DFT results

## La₃YAl₄O₁₂ in #229
LDA results
remark: doubtful: it includes the strain energy of another functional's geometry
formation energy from the elements: -3.7 eV/atom

## Ga₅PAs₄ in #160
LDA results
remark: doubtful: it includes the strain energy of another functional's geometry
formation energy from the elements: -0.3 eV/atom